Simulation summary

Y4HfZrAs5P (space group Cm, No. 8) / LDA (remark: doubtful: it includes the strain energy of another functional's geometry) / enthalpy of mixing ΔH_mix from the Cm end members Y4Hf2As5P and Y4Zr2As5P -0.244 meV atom⁻¹